DFT results

WMoO6 (P4mm)
functional: DFT-r2SCAN
remark: doubtful: the cell and its end members may not have kept one structure
energy of mixing from WO3 and MoO3 in the P4/nmm structure: 2.945 meV/atom